Calculated properties

r²SCAN gives substitutional lead on the germanium site (Pb_Ge) in stannite Cu₂CdGeSe₄ (substitution level 1/8) an energy of substitution of 0.4 eV.